Computed values

We ran PBEsol ΔSCF on r²SCAN+rVV10 geometries on a C atom (in C3H10N, which has no bond to the surface; bonded to 3 H and C) of reacted HNEtMe (turned into C3H10N (with H from the slab, with no bond to the surface)) on α-cristobalite SiO2(101) with 4.9 single silanols per nm² (coverage 0.61 per nm²) (remark: not checked against measurements; other products may be lower) and found that its core-level C 1s binding-energy shift (relative to C bonded to 3 H and C in gaseous HNEtMe) is 0.35 eV.